Computed values

r2SCAN+rVV10 predicts that tetragonal CdTl2SiTe4 (I-42m) has a ΔEf of -0.35 eV per atom.
DFT (r2SCAN) predicts that orthorhombic CrVB3 (Cmcm) has a ΔEf of -0.64 eV per atom.
DFT-PBE predicts that L12 Fe3Ge has a ΔEf of -0.09 eV per atom.
DFT (r2SCAN) predicts that tetragonal RhSbS4 (I41md) has a ΔEf of -0.14 eV per atom.